First-principles data

## Ag2BeSnTe4 (I-42m)
HSE06 hybrid DFT results
calculated band-gap energy: 0.3 eV

## orthorhombic phosphorus oxynitride (I212121)
HSE06 hybrid DFT results
calculated band-gap energy: 6.7 eV

## orthorhombic gadolinium manganese oxide (GdMn2O5) (Pbam)
r2SCAN+U results
calculated band-gap energy: 1.8 eV

## pyrite-type CdS2
HSE06 hybrid DFT results
calculated band-gap energy: 2.2 eV

## cubic cadmium beryllium telluride (Cd3BeTe4) (P-43m)
an optimally tuned hybrid with spin-orbit coupling results
calculated band-gap energy: 2.4 eV

## monoclinic calcium ruthenium germanide (Ca2RuGe2) (C2/m)
r2SCANh results
calculated band-gap energy: 0.0 eV

## tetragonal barium hafnium titanium oxide (Ba2HfTiO6) (P4mm)
HSE06 hybrid DFT results
calculated band-gap energy: 4.1 eV
measured: BaHf0.5Ti0.5O3 (alloy, amorphous): optical gap = 4.6 eV (film, spectroscopic ellipsometry)

## tetragonal Be3 Cd4 Ni1 P16 Sn8 (I-4)
HSE06 hybrid DFT results
calculated band-gap energy: 1.1 eV